First-principles data

When Ba5 Ca1 Te6 in C2/m, monoclinic is calculated with r²SCAN+rVV10 and r²SCAN, the hole Frohlich coupling is 2.02, the hole polaron binding is 38 meV, the hole polaron mass is 0.86 m_e and the mean longitudinal polar phonon is 18 meV.
When Er(SeO3)Cl in Pnma (at 600 K) is calculated with r2SCAN meta-GGA, the median speed (heat carriers along the worst direction) is 1.5 km/s and the median lifetime (heat carriers along the worst direction) is 3.5 ps.
We ran r²SCAN+U on Co1 Cu2 O3 in Pmmn, orthorhombic (at a temperature of 600 K) and found that its lattice thermal conductivity (a) is 8.2 W/(m K), its lattice thermal conductivity (b) is 7.4 W/(m K) and its lattice thermal conductivity (c) is 3.9 W/(m K).
We ran r²SCAN + spin-orbit coupling on hole-type charge carriers in rock-salt BaS and found that its Seebeck coefficient at 600 K (doping 1e+18 per cm³) is 776 μV/K, its Seebeck coefficient at 600 K (doping 1e+19 per cm³) is 578 μV/K, its Seebeck coefficient at 600 K (doping 1e+20 per cm³) is 383 μV/K and its Seebeck coefficient at 600 K (doping 1e+21 per cm³) is 207 μV/K.